Computed values

crystal, method, remark, energy required to break the bond at T = 0 K [eV]
gas-phase dissociation GaMe(nPr) → Ga(nPr) + CH3, CCSD(T)//ωB97X-D3(BJ), not checked against measurements, 1.43